DFT results

Task: estimate the r2SCAN+rVV10 result for the reaction C2H5O* → C2H4 + OH* at a full inhibitor layer of ethanol (bound by EtOH + OH* → C2H5O* + H2O; 3.4 per nm²) on amorphous SiO2 with 4.1 OH per nm² (1.45 nm² cell) (remark: one patch of a glass that a learned potential made; the slab has a lower form).
Answer: d(H–O) of the new bond in the product 0.96 Å